Computed values

mBEEF gives KC2N2I [C2/m] (+1% uniaxial strain along [010]) (remark: doubtful: differences from other cells or methods may come from unequal k-meshes, smearings or other settings) a strain energy of -0.122 meV atom⁻¹.
DFT (PBEsol) gives CaYSeS [P4mm] an E_form of -2.05 eV per atom.
DFT (PBEsol) predicts that Mo3Co3Cu [R3m] has a lattice parameter a of 2.639 Å, a lattice parameter c of 44.55 Å, a ρ_calc of 9.797 g cm⁻³, a mean nearest-neighbour (NN) spacing of 2.547 Å, a minimum first-shell coordination distance d_min of Mo of 2.540 Å and a maximum distance from Mo to its first-shell neighbors of 2.934 Å.
DFT (r2SCAN) gives Ba2Cd2As2O [I4/mmm] an electronic DOS in a window of about ±0.2 eV centered on the Fermi energy of 0.091 states/eV per atom.